- orthorhombic ZnCrAlS4 [Imma, #74], Si substituting for Al (Si_Al), sublattice concentration 1/4: MS-PBEl cell spin magnetic moment 11 Bohr magnetons, largest atomic spin magnetic moment 2.824 Bohr magnetons
- Ga2Te5 [I4/m], Pb substituting for Ga, 1 in 16: SCAN+rVV10 cell spin magnetic moment 1 Bohr magnetons, largest atomic spin magnetic moment 0.120 Bohr magnetons
- monoclinic strontium dialuminate (SrAl4O7) [C2/c, #15], As substituting for O (As_O) (site 1 of 4), sublattice concentration 1/28: PBEsol cell spin magnetic moment 1 Bohr magnetons, largest atomic spin magnetic moment 0.314 Bohr magnetons
- monoclinic K2Li2ThS4 [C2/m, #12], Ba substituting for K (Ba_K), sublattice concentration 1/8: PBEsol (remark: doubtful: the moment doesn't fit the electron count, so bands are partly filled on this k-mesh) cell spin magnetic moment 0.556 Bohr magnetons, largest atomic spin magnetic moment 0.089 Bohr magnetons
- monoclinic Co2Pt2Ni3 [C2/m, #12], neutral O at an interstitial site (O_i), 28-atom simulation cell: HSE06 cell spin magnetic moment 31.19 Bohr magnetons, largest atomic spin magnetic moment 2.319 Bohr magnetons
- monoclinic KTcCl3 [Cc, #9], neutral Cl self-interstitial (Cl_i), 40-atom simulation cell: r2SCAN cell spin magnetic moment 1 Bohr magnetons, largest atomic spin magnetic moment 0.609 Bohr magnetons
- monoclinic Ba2SrB2O6 [C2/m, #12], neutral Cu at an interstitial site (Cu_i), 33-atom simulation cell: PBEsol (remark: doubtful) cell spin magnetic moment 0.333 Bohr magnetons, largest atomic spin magnetic moment 0.013 Bohr magnetons
- Cs2LiCrI6 [P-3m1], Te substituting for I, 1 in 18: r2SCAN cell spin magnetic moment 10 Bohr magnetons, largest atomic spin magnetic moment 3.200 Bohr magnetons
- orthorhombic H2HgNCl [Pmma, #51], neutral H self-interstitial (H_i), 40-atom simulation cell: r2SCAN+D3(BJ) cell spin magnetic moment 1 Bohr magnetons, largest atomic spin magnetic moment 0.296 Bohr magnetons
- trigonal Ga4PAs3 [P3m1, #156], neutral P-on-Ga antisite (P_Ga) (site 7 of 8), 48-atom simulation cell: DD-r2SCANH cell spin magnetic moment 0.000 Bohr magnetons, largest atomic spin magnetic moment 0.000 Bohr magnetons
- monoclinic RbH3O2 [Cc, #9], P substituting for O (P_O) (3-fold site), sublattice concentration 1/12: mBJ cell spin magnetic moment 1 Bohr magnetons, largest atomic spin magnetic moment 0.395 Bohr magnetons
- FeB4O7 [Cmcm], Ge substituting for B (site 2 of 2), 1 in 16: vdW-DF2 cell spin magnetic moment 15 Bohr magnetons, largest atomic spin magnetic moment 3.408 Bohr magnetons
- trigonal Ba3MnSn2O9 [P-3m1, #164], neutral Sn monovacancy (V_Sn), 30-atom simulation cell: r2SCAN+rVV10 cell spin magnetic moment 5.92 Bohr magnetons, largest atomic spin magnetic moment 2.612 Bohr magnetons
- orthorhombic magnesium silicon nitride [Pna21, #33], Se substituting for N (Se_N) (site 2 of 2), doped with 12.5% selenium: LDA cell spin magnetic moment 0.955 Bohr magnetons, largest atomic spin magnetic moment 0.073 Bohr magnetons
- Mg2Si [Fm-3m], Nb substituting for Mg, 2.5% Nb: mTASK (remark: doubtful: the moment doesn't fit the electron count, so bands are partly filled on this k-mesh) cell spin magnetic moment 2.277 Bohr magnetons, largest atomic spin magnetic moment 1.485 Bohr magnetons
- AuCoF6, neutral F vacancy (site 2 of 3) in a sheet, 32-atom cell: r2SCAN+rVV10 cell spin magnetic moment 15 Bohr magnetons, largest atomic spin magnetic moment 2.998 Bohr magnetons
- stannite-type CZTSe, Rh substituting for Cu (Rh_Cu), sublattice concentration 1/8: r2SCAN (remark: doubtful: the moment doesn't fit the electron count, so bands are partly filled on this k-mesh) cell spin magnetic moment 1.037 Bohr magnetons, largest atomic spin magnetic moment 0.594 Bohr magnetons
- trigonal MgMnTeO6 [P312, #149], neutral O monovacancy (V_O), 27-atom simulation cell: PBEsol (remark: not the ground state) cell spin magnetic moment 9 Bohr magnetons, largest atomic spin magnetic moment 2.550 Bohr magnetons
- ScAlO3 perovskite [Pnma], Cd substituting for Sc, 1 in 8: PBEsol cell spin magnetic moment 0.962 Bohr magnetons, largest atomic spin magnetic moment 0.135 Bohr magnetons
- Ca2Nb2O7 [Fd-3m], Cu substituting for Nb, 1 in 8: r2SCAN+rVV10 (remark: doubtful: the moment doesn't fit the electron count, so bands are partly filled on this k-mesh) cell spin magnetic moment 0.667 Bohr magnetons, largest atomic spin magnetic moment 0.229 Bohr magnetons
- cubic IrCoGe2 [Fm-3m, #225], Ga substituting for Ge (Ga_Ge), sublattice concentration 1/16: PBEsol cell spin magnetic moment 11.85 Bohr magnetons, largest atomic spin magnetic moment 1.159 Bohr magnetons
- rhombohedral La2PbTiO6 [R3, #146], P substituting for O (P_O) (site 1 of 2), sublattice concentration 1/24: r2SCAN cell spin magnetic moment 0.999 Bohr magnetons, largest atomic spin magnetic moment 0.228 Bohr magnetons
- chalcopyrite CuBS2, Re substituting for Cu (Re_Cu), sublattice concentration 1/8: r2SCAN (remark: doubtful: the moment doesn't fit the electron count, so bands are partly filled on this k-mesh) cell spin magnetic moment 0.667 Bohr magnetons, largest atomic spin magnetic moment 0.332 Bohr magnetons
- YHBrI [P-6m2], neutral Br vacancy, 32-atom cell: r2SCAN+D3(BJ) cell spin magnetic moment 1.002 Bohr magnetons, largest atomic spin magnetic moment 0.143 Bohr magnetons